[DFT (r2SCAN)] cubic Y₂O₃, (Al_Y–Al_Y) defect complex, charge 0, on the Y site with 6 O at 2.25 to 2.33 Å and the Y site with 6 O at 2.28 Å: ⟨q_Bader⟩ over 2 Y atoms at 4.6 Å from the defect centre = 2.19 e, q_Bader(Y) for one atom 5.1 Å from the defect center = 2.20 e, q_Bader(O) for one atom 5.2 Å from the defect center = -1.46 e, q_Bader(Y) for one atom 5.3 Å from the defect center = 2.20 e
[HISS] near-interface Ga dangling bond with three N back-bonds at SiO₂ on both polar faces of GaN, 0.7 Å into the GaN from interface 1, the Ga face, (0001), of GaN against SiO2, total charge 0, reaction: Ga-H + HF → Ga-F + H2 (remark: one path at one site in one model; an end point may not be fully relaxed; not checked against measurements): total-energy change from separated reactants to separated products = -0.62 eV
[rev-vdW-DF2] SiH₃SiH₂SiH₂ adsorbed on Si-terminated Mo₃Si(110) precovered with 14.8 F per nm², 1.35 nm² cell (remark: this method missed its lab check on clean surfaces; the surface itself rearranges; the layer rearranges into a lower form than its reference; an adsorbate has partly split; the layer has a lower arrangement that the search missed; may include a further rebuilding of the surface): shift in adsorption energy vs. the clean surface (positive if weaker) = 1.60 eV
[r²SCAN ΔSCF on r²SCAN+rVV10 geometries] (1̄11)-oriented monoclinic ZrO₂ after surface hydroxylation (4.5 × 10¹⁴ OH/cm² in bridging sites), C atom (bonded to 3 H and N; the higher in binding energy of 2 such) of intact adsorbed 1,3-dimethylimidazol-2-ylidene, coverage 0.75 per nm² (remark: not checked against measurements; a bond of the surface opens): core-level C 1s binding-energy shift (relative to C bonded to 3 H and N in gaseous IMe) = -0.33 eV, initial-state part of the C 1s shift (relative to C bonded to 3 H and N in gaseous IMe) = 0.88 eV, final-state (screening) part of the C 1s shift (relative to C bonded to 3 H and N in gaseous IMe) = -1.21 eV